Simulation summary

Task: estimate the DFT (r2SCAN) result for La2IrPtIn4 intermetallic (Amm2).
Answer: average Bader volume of La 22.9 Å3, average Bader volume of Ir 26.3 Å3, average Bader volume of Pt 26.3 Å3 and average Bader volume of In 22.6 Å3